Simulation summary

formation of cyclo[C(CHCH)CCCHCHCH]* and H* from cyclo[C(CHCH)CCHCHCHCH]* on the Mo(321) facet / r2SCAN+rVV10//rev-vdW-DF2 (remark: the same calculation in rev-vdW-DF2 missed its lab check) / activation energy from the adsorbed reactant 0.16 eV
CH3C(C)C(CH)O(a) → CH3C(C)CO(a) + CH(a) on the ruthenium (0001) surface / r2SCAN+rVV10//rev-vdW-DF2 (remark: the same calculation in rev-vdW-DF2 missed its lab check) / activation energy from the adsorbed reactant 0.46 eV